When InGa3Se4 (Cm) is calculated with PBE+D3(BJ), the shortest distance from In to its first shell of neighbours is 2.586 Å and the longest distance from In to its first shell of neighbours is 2.633 Å.
When Cu₃In₂AlO₆ (C2/m) is calculated with PBE, the shortest distance from In to its first shell of neighbours is 2.185 Å and the longest distance from In to its first shell of neighbours is 2.211 Å.
When InGa₃Al₂N₆ (Cm) is calculated with PBE, the shortest distance from In to its first shell of neighbours is 2.110 Å and the longest distance from In to its first shell of neighbours is 2.176 Å.
When InAlSb₂ (Cm) is calculated with PBE, the shortest distance from In to its first shell of neighbours is 2.966 Å and the longest distance from In to its first shell of neighbours is 3.800 Å.
We ran PBE+D3(BJ) on InAlS₃ (Cm) and found that its shortest distance from In to its first shell of neighbours is 2.463 Å and its longest distance from In to its first shell of neighbours is 2.679 Å.
When Ba₄InNbO₈ (C2/m) is calculated with r²SCAN, the shortest distance from In to its first shell of neighbours is 2.071 Å and the longest distance from In to its first shell of neighbours is 2.222 Å.
When InAuO (Cmme) (-2.25% biaxial strain in the (001) plane) is calculated with PBE (remark: doubtful), the shortest distance from In to its first shell of neighbours is 2.385 Å and the longest distance from In to its first shell of neighbours is 2.385 Å.
We ran PBE on Ga₆AlInP₈ (Pm) and found that its shortest distance from In to its first shell of neighbours is 2.505 Å and its longest distance from In to its first shell of neighbours is 2.541 Å.
We ran r²SCAN on Sc₄InN₅ (C2/m) and found that its shortest distance from In to its first shell of neighbours is 2.320 Å and its longest distance from In to its first shell of neighbours is 2.325 Å.
When Al₅InN₄As₂ (Cm) is calculated with PBEsol, the shortest distance from In to its first shell of neighbours is 2.133 Å and the longest distance from In to its first shell of neighbours is 2.172 Å.
When RuPtInSb (Cm) is calculated with r²SCAN, the shortest distance from In to its first shell of neighbours is 2.670 Å and the longest distance from In to its first shell of neighbours is 2.765 Å.
We ran PBEsol on Sc₂InGaS₆ (Cm) and found that its shortest distance from In to its first shell of neighbours is 2.429 Å and its longest distance from In to its first shell of neighbours is 2.798 Å.
We ran PBEsol on Y2ScInN4 (P2/m) and found that its shortest distance from In to its first shell of neighbours is 2.342 Å and its longest distance from In to its first shell of neighbours is 2.412 Å.
When In₃Ag₅O₄ (C2/m) is calculated with PBE, the shortest distance from In to its first shell of neighbours is 2.253 Å and the longest distance from In to its first shell of neighbours is 2.371 Å.
We ran PBE+D3(BJ) on In₂TeSe (Cm) and found that its shortest distance from In to its first shell of neighbours is 2.669 Å and its longest distance from In to its first shell of neighbours is 2.855 Å.
We ran PBE on In2Hf2O7 (C2/m) and found that its shortest distance from In to its first shell of neighbours is 2.132 Å and its longest distance from In to its first shell of neighbours is 2.303 Å.
When In₂Ga₃AlSb₆ (Cm) is calculated with PBE, the shortest distance from In to its first shell of neighbours is 2.816 Å and the longest distance from In to its first shell of neighbours is 2.845 Å.
We ran PBEsol on InGaO₃ (Cm) and found that its shortest distance from In to its first shell of neighbours is 2.002 Å and its longest distance from In to its first shell of neighbours is 2.207 Å.
When monoclinic InSe (C2/m) is calculated with PBE+D3(BJ), the shortest distance from In to its first shell of neighbours is 2.689 Å and the longest distance from In to its first shell of neighbours is 2.805 Å.
When Ga3Al2InSb6 (Cm) is calculated with PBEsol, the shortest distance from In to its first shell of neighbours is 2.961 Å and the longest distance from In to its first shell of neighbours is 3.303 Å.
We ran r²SCAN on In₄GaAlAs₆ (Cm) and found that its shortest distance from In to its first shell of neighbours is 2.622 Å and its longest distance from In to its first shell of neighbours is 2.634 Å.
We ran PBEsol on InAlSe₃ (C2/m) and found that its shortest distance from In to its first shell of neighbours is 2.550 Å and its longest distance from In to its first shell of neighbours is 2.695 Å.
We ran PBE on ScInN2 (Cm) and found that its shortest distance from In to its first shell of neighbours is 2.324 Å and its longest distance from In to its first shell of neighbours is 2.359 Å.
We ran PBE on InGaPAs (Cm) and found that its shortest distance from In to its first shell of neighbours is 2.566 Å and its longest distance from In to its first shell of neighbours is 2.675 Å.